Calculated properties

Q: What does PET-MAD-S 1.6 (machine-learned potential) give for Pb2SSe (P3m1) (remark: without LO-TO splitting)?
A: The ω_max(Γ) is 141 cm-1.

Q: What does PET-OMat-S (machine-learned potential) give for MoReTe4 (P-6m2) (remark: doubtful: it includes the strain energy of another functional's geometry)?
A: The formation energy from the elements is -0.03 eV/atom.

Q: What does HSE give for Cs3Sb (Fm-3m) (at 2 GPa)?
A: The calculated energy band gap is 1.35 eV.
Measurements on Cs3Sb (cubic) at ambient pressure find a band gap of 1.6 eV.

Q: What does LAK give for AgNaO (F-43m) (remark: doubtful: it includes the strain energy of another functional's geometry)?
A: The formation energy from the elements is -0.76 eV/atom.

Q: What does rigid-ion Morse (force field) give for titanium orthosilicate (TiSiO4) (P63) (P = 12 GPa)?
A: The mean atomic volume is 15.4 Å3/atom.

Task: estimate the PET-OMAD-S (machine-learned potential) result for Al3AsIn5P7 (Cm) (-1.5% (001) biaxial strain).
Answer: E_strained − E_unstrained 2.973 meV/atom and mean in-plane stress σ∥ (positive = tensile) -1.394 GPa

Task: estimate the LDA result for Ge3N4 (I-43d) (+2.4% uniaxial strain along [110]).
Answer: electron effective mass 0.21 m_e

Task: estimate the GGA-PBE result for Mn2Te3Zn (P-3m1) (-1% axial strain in the [0001] direction).
Answer: D(E) averaged from about 0.2 eV below to about 0.2 eV above EF 0.454 states/eV per atom, spin polarization P close to the Fermi level 9.71 % and maximum spin magnetic moment on a single atom 4.167 μ_B

Q: What does LDA give for HfO9Sr3TiZr (Amm2)?
A: The mean atomic volume is 12.9 Å3/atom.

Q: What does LDA give for CoPW4 (P4/mcc) (keeping the Nb4CoP lattice)?
A: The D(E) averaged from about 0.4 eV below to about 0.4 eV above EF is 0.627 states/eV per atom.

Q: What does MACE-MPA-0 (machine-learned potential) give for wüstite (iron(II) oxide) (+2.4% (111) biaxial strain, out-of-plane dimension fixed)?
A: The E_strained − E_unstrained is 17.91 meV/atom and the mean in-plane stress σ∥ (positive = tensile) is 10.74 GPa.

Task: estimate the LDA result for Al4SSe2Te (R3m).
Answer: elastic modulus C13 10.79 GPa, elastic modulus C33 33.49 GPa, elastic modulus C44 9.39 GPa and Poisson's ratio (Hill) 0.244

Task: estimate the PBE+D3(BJ) result for Nb2Mo2S3Se5 (P3m1).
Answer: crystal density 6.188 g/cm³, average nearest-neighbor distance 2.496 angstrom, cell length a 3.300 angstrom, c lattice constant 24.73 angstrom and ⟨d⟩ from the Nb site to its 6 NNs 2.543 angstrom

Task: estimate the GGA-PBE result for ordered Si0.5Sn0.5 (Fm-3m).
Answer: D(E) averaged from about 0.2 eV below to about 0.2 eV above EF 0.526 states/eV per atom and average electron speed at the Fermi level 12.88 10⁵ m/s

Q: What does GGA-PBEsol give for ordered In0.5Al1.5O3 (R3) (+1.2% (0001) biaxial strain)?
A: The cell length a is 5.024 angstrom, the c lattice constant is 13.22 angstrom, the crystal density is 5.029 g/cm³, the average nearest-neighbor distance is 1.911 angstrom, the shortest center-to-vertex distance in the In coordination polyhedron is 2.079 angstrom and the maximum first-shell bond length around indium is 2.293 angstrom.

Q: What does GGA-PBEsol give for a 2D sheet of ReSe6Te2W3?
A: The D(E) averaged from about 0.2 eV below to about 0.2 eV above EF is 0.197 states/eV per atom.